{"compound": "vacuum-separated HfO2 (111) slab containing 5 cation planes and constructed from the non-centrosymmetric orthorhombic structure (space group Pca2_1)", "system": "polar c axis, coverage of 2 H2O per 45 Å² on each face", "method": "r2SCAN on r2SCAN+rVV10 geometries", "remark": "not checked against measurements; sensitive to the arrangement of H", "vacuum level at the polarization's positive face minus that at its negative face [eV]": -1.65}
{"compound": "AuAl2", "space_group": "Fm-3m", "system": "Al on Au's site", "method": "PBEsol + defect scattering theory", "remark": "not checked against measurements; spin-orbit coupling would change it", "residual resistivity in the dilute limit [μΩ cm per at.%]": 2.25}
{"compound": "gaseous WBr2", "system": "name: tungsten dibromide", "method": "ωB97M-V//ωB97X-D3(BJ)", "remark": "a ground state's spin is unsure", "W 5d share of the extra electron's orbital in the relaxed anion [%]": 78, "Br 4p share of the extra electron's orbital in the relaxed anion [%]": 20, "root-mean-square radius of the extra electron's orbital in the relaxed anion [Å]": 1.7}
{"compound": "a-MoO3 surface (4.1 OH nm⁻²) representing the native oxide of molybdenum", "system": "tetrakis(dimethylamido)hafnium adsorbed on a full inhibitor layer of aniline (bound by aniline + OH* → C6H6N* + H2O; 2.7 per nm²), 1.46 nm² supercell", "method": "optB88-vdW//r2SCAN+rVV10", "remark": "not checked against measurements; one patch of a glass that a learned potential made", "molecular adsorption energy (negative if bound) [eV]": -2.03}
{"compound": "LaSn", "space_group": "Cmcm", "system": "r2SCAN-optimized geometry with lattice parameters c < a < b", "method": "r2SCAN + spin-orbit coupling", "ballistic conductance per area (across the (001) plane) [×10¹⁵ S/m²]": 0.518, "ballistic conductance per area (across the (100) plane) [×10¹⁵ S/m²]": 0.150, "ballistic conductance per area (across the (010) plane) [×10¹⁵ S/m²]": 0.244, "ballistic conductance per area (across the (110) plane) [×10¹⁵ S/m²]": 0.164, "ballistic conductance per area (across the (101) plane) [×10¹⁵ S/m²]": 0.389, "ballistic conductance per area (across the (011) plane) [×10¹⁵ S/m²]": 0.489}
{"compound": "low-density a-InGaZnO4 (ρ = 5.53 g/cm³)", "system": "Zn atom (bonded to 4 O; 3.77 Å from the defect) at interstitial H (charge -1; as a hydroxyl; nearest metals Zn at 2.3 Å, In at 2.5 Å, In at 2.6 Å, In at 3.0 Å and Ga at 3.5 Å)", "method": "HSE06 on r2SCAN geometries", "remark": "such values missed their lab check; a learned potential made the glass; metals trap two of the electrons, and in HSE06 such forms are almost never as stable as charge +1; includes a lasting rearrangement of the glass", "quadrupole coupling C_Q of ⁶⁷Zn [MHz]": 42.7}
{"compound": "O2Ti", "space_group": "P42/mnm", "system": "cleavage fracture on (100) planes, rutile-type, interlayer spacing 0.50 Å at the cleavage plane, O as the top layer of each surface", "method": "r2SCAN", "traction (at a rigid opening of 0.15 Å) [GPa]": 15.5, "traction (at a rigid opening of 0.3 Å) [GPa]": 23.7, "traction (at a rigid opening of 0.45 Å) [GPa]": 26.8, "traction (at a rigid opening of 0.51 Å) [GPa]": 27.1, "traction (at a rigid opening of 0.6 Å) [GPa]": 26.7, "traction (at a rigid opening of 0.8 Å) [GPa]": 23.8}
{"compound": "ordered Ge0.25Si0.75", "space_group": "P-4m2", "system": "interstitial zinc atom (Zn_i), chemically ordered alloy", "method": "HSE06", "remark": "a further charge may be stable; a charge may not be stable; a lower state may be missing; this method missed its lab check", "highest stable charge [e]": 2}
{"compound": "formation of [HfF(OH)3(H2O)3] from [Hf(OH)4(H2O)2] and HF in aqueous solution", "method": "ωB97M-V/SMD//B3LYP-D4 with 12 explicit outer waters", "remark": "not checked against measurements, and ωB97M-V/SMD's mean absolute error on binding constants is 1.8 log units", "log10 of the equilibrium constant at 25 °C": 8.0, "standard Gibbs energy of reaction at 25 °C [kJ/mol]": -45.8}
{"compound": "Mo3Si", "space_group": "Pm-3n", "system": "interstitial H", "method": "PBEsol", "remark": "not checked against measurements", "formation energy relative to that of H's most stable site (extreme Mo-rich limit, where a native defect costs no energy) [eV]": 0.00, "formation energy relative to that of H's most stable site (extreme Si-rich limit, where a native defect costs no energy) [eV]": 0.00, "formation energy relative to that of H's most stable site (chemical potentials midway between their two extremes) [eV]": 0.00}
{"compound": "gas-phase reaction SnH3(OMe) → SnH4 + HCHO", "method": "ωB97M-V//PBE0-D3(BJ)", "remark": "not checked against measurements", "reaction enthalpy at 298 K [kJ/mol]": 96.4, "Gibbs energy of reaction at 298 K and 1 bar [kJ/mol]": 59, "Gibbs energy of reaction at 500 K and 1 bar [kJ/mol]": 33, "Gibbs energy of reaction at 700 K and 1 bar [kJ/mol]": 7}
{"compound": "hexagonal SiC (4H, P6₃mc) with 3.0×10²¹ N atoms/cm³ occupying 6.25% of the C positions", "system": "dopants: neutral and periodic, site: quasi-cubic, neighbors: 4 Si, lattice: undoped r2SCAN, site symmetry: 3m, SOC: off", "method": "HSE06 on r2SCAN geometries", "remark": "not checked against measurements; another form is close in energy, and other methods may prefer it; the conduction band edge is ill-defined", "shift on doping of the lowest level into which the conduction band edge splits [eV]": -1.017, "spectral weight of the lowest level into which the conduction band edge splits [%]": 25, "shift on doping of the second-lowest level into which the conduction band edge splits [eV]": -0.098, "spectral weight of the second-lowest level into which the conduction band edge splits [%]": 57, "shift on doping of the third-lowest level into which the conduction band edge splits [eV]": 0.095, "spectral weight of the third-lowest level into which the conduction band edge splits [%]": 15}